Simulation summary

Co2 Ni7 Sc3 (space group C2/m, No. 12) was studied in r²SCAN (remark: doubtful: the cell isn't fully relaxed), where its D(E) averaged from about 0.4 eV below to about 0.4 eV above EF equals 0.814 states/eV per atom, its spin polarization ratio near the Fermi energy equals -41.27 % and its maximum site-projected spin moment equals 1.743 μ_B. the Fr2 Se3 (110) surface (space group Cmc21, No. 36) (13.0 Å thin film) was studied in r2SCAN+D3(BJ), where its calculated smallest direct gap equals 1.320 eV. The neutral point defect V_Pd (next to 3 Ag, 6 Pd and 5 Sc) in Ag1 Pd4 Sc3 (space group R-3m, No. 166) (32 atoms per supercell) was studied in HSE03, where its D(E) averaged from about 0.4 eV below to about 0.4 eV above EF equals 0.496 states/eV per atom. The (100) surface of Ca2MgPAs (space group Cmc21) (8.4 Å film) was studied in HSE06, where its E_vac − E_CBM equals 2.85 eV. Al3 Cu4 Ga1 Se2 Te6 (space group P1, No. 1) was studied in sX-LDA (remark: doubtful: it includes the strain energy of another functional's geometry), where its mixing enthalpy with respect to Cm Cu2Ga2SeTe3 and Cm Cu2Al2SeTe3 equals -1.187 meV per atom. Hf4MoIr3 (space group Fmmm) was studied in MACE-MPA-0 (machine-learned potential), where its cell volume per atom equals 17.5 Å³ per atom. the Ca2 Fe2 Ge2 N1 (010) surface (space group C2/m, No. 12) (3.9 Å thin film) was studied in r2SCAN+rVV10, where its workfunction equals 3.83 eV. Within r²SCAN, Ta4Pt4Al3In (space group P-43m) is found to have an effective mass of electrons of 0.20 m_e. AuAg4Sn (space group Amm2) was studied in MACE-MPA-0 (machine-learned potential), where its B0 equals 69 GPa. A neutral Pd vacancy in Sr3Pd (space group Cmcm) (24-atom cell, Pd-rich) was studied in HSE06 (remark: doubtful: it includes the strain energy of another functional's geometry), where its defect formation enthalpy ΔHf equals 1.83 eV. Within PET-MAD-S 1.6 (machine-learned potential), the Sc4 Zn1 Zr1 (110) surface (space group P4/mmm, No. 123) (6.8 Å thin film) is found to have a γ_surf of 1.28 J m⁻². Al3 Co2 Ir4 Ni2 Sc5 (space group Pm, No. 6) was studied in HSE06, where its calculated electronic band gap equals 0.00 eV.